First-principles data

Crystal; Symmetry; Case; Theory; Remark; Result
Sc₈FeCu₂; C2/m, #12; -; MACE-MPA-0 (machine-learned potential); -; formation enthalpy -0.15 eV atom⁻¹
Pt₃Zn₇; Amm2, #38; -; r2SCAN meta-GGA; -; density of states within about 0.2 eV of the Fermi energy 0.241 states/eV per atom
TiCoGe; P6̄2m, #189; +0.8% uniaxial strain along [0001]; SevenNet-0 (machine-learned potential); -; "strain energy 0.231 meV/atom; σ (uniaxial, tension positive) 0.665 GPa"
Zr₃MoC₄; I4/mmm, #139; -; HISS; -; density of states within about 0.2 eV of the Fermi energy 0.270 states/eV per atom
Ti₂MoS₂Se₄; P3m1, #156; -; vdW-DF-cx; doubtful: it includes the strain energy of another functional's geometry; formation enthalpy -1.07 eV atom⁻¹
Ir₇Sn; Fm3̄m, #225; +1.6% uniaxial strain along [110]; r2SCAN meta-GGA; -; atomic volume 15.0 Å³/atom
C₅FeO₅; C2/c, #15; at 3 GPa; r²SCAN+D3(BJ); doubtful; harmonic average of the effective mass of holes over crystal directions 5.314 mₑ
Ti₃Ir₂Cu; P3̄m1, #164; -; DFT (PBEsol); -; atomic volume 14.4 Å³/atom
Zr2ScN; P63/mmc; -; TM; -; computed energy band gap 0.00 eV
La₃TiO₄Cl₅; Pnma, #62; -; DFT (PBEsol); -; computed energy band gap 3.49 eV
antiperovskite Sr₃SnO; Pm3̄m, #221; -2% biaxial strain in the (001) plane; DFT (PBEsol); -; "optical reflectance for 589 nm light 38.85 %; RI at 589 nm 3.341; imaginary refractive index (589 nm) 1.735; RI at 193 nm 0.949; imaginary refractive index (193 nm) 1.404"
MoMnAs; P4/nmm, #129; +3% uniaxial strain along [100], other dimensions held; r2SCAN meta-GGA; -; magnetization M 0.00 μB/atom
Cd₃STe₂; Imm2, #44; on the lattice of Hg3STe2; HSE06 hybrid DFT; -; computed energy band gap 1.42 eV
RuPt₂AgAl₄; R3̄m, #166; -; MACE-MPA-0 (machine-learned potential); -; atomic volume 14.6 Å³/atom
CsAuF6; R-3; -; r²SCAN+rVV10+SOC; doubtful: this method may have relaxed the cell to another structure than the given one; harmonic average of the effective mass of holes over crystal directions 6.745 mₑ
InSH; P6̄m2, #187; -; DFT (PBEsol); -; C44 -8.82 GPa